Computed values

r2SCAN run on tetragonal ScAg8Zn4 in No. 139 finished: ωp = 5.63 eV, root mean square (RMS) electron velocity on the Fermi surface = 7.40 ×10⁵ m/s, resistivity–mean free path product (ρλ) = 12.1 ×10⁻¹⁶ Ω m², minimum plasma energy ħω_p = 5.52 eV, ωp,max = 5.84 eV, product of bulk resistivity and mean free path (ρ0λ) along the optimal axis = 11.7 ×10⁻¹⁶ Ω m²
r2SCAN run on cubic CaAg3Rh4O12 in No. 204 finished: ωp = 1.10 eV, root mean square (RMS) electron velocity on the Fermi surface = 1.34 ×10⁵ m/s, resistivity–mean free path product (ρλ) = 56.6 ×10⁻¹⁶ Ω m², spin polarisation of the current = -86 %